We ran DFT-LDA on a rutile cell of 16 TiO$_2$ formula units with 2 Ti replaced with Al and 1 O atom removed (lowest-energy configuration found, (110) film under +1% biaxial strain, space group Cm, ideal rutile axes with a ≤ b) (remark: the same calculation in r2SCAN+rVV10 missed its lab check; the rutile cell can't hold a distortion that may lower it; for one orientation of the dopants; the cell is polar, so this may be a frozen ferroelectric's response; r2SCAN+rVV10 missed a lab check of how strain shifts anatase's soft mode; undoped rutile TiO2 comes out much too soft) and found that its polar soft-mode frequency ω$_{SM}$ along a is 78 cm-1, its frequency of the soft mode polarized along b is 78 cm-1, its frequency of the soft mode polarized along c is 77 cm-1, its Δε$_{soft}$/ε$_{ion}$ along a is 0.25, its proportion of the ionic dielectric response along b arising from the soft phonon is 0.25 and its soft-mode fraction of the ionic dielectric constant along c is 0.44.
When rutile TiO2 with 1 Hf for Ti in 8 formula units ((101) film clamped to the lattice of IrO2, space group P-1, the ideal rutile cell's axes) is calculated with DFT (PBEsol) (remark: the same calculation in r2SCAN+rVV10 missed its lab check; for one orientation of the dopants; r2SCAN+rVV10 missed a lab check of how strain shifts anatase's soft mode; undoped rutile TiO2 comes out much too soft), the polar soft-mode frequency ω$_{SM}$ along a is 45 cm-1, the frequency of the soft mode polarized along b is 45 cm-1, the frequency of the soft mode polarized along c is 45 cm-1, the Δε$_{soft}$/ε$_{ion}$ along a is 0.48, the proportion of the ionic dielectric response along b arising from the soft phonon is 0.32 and the soft-mode fraction of the ionic dielectric constant along c is 0.34.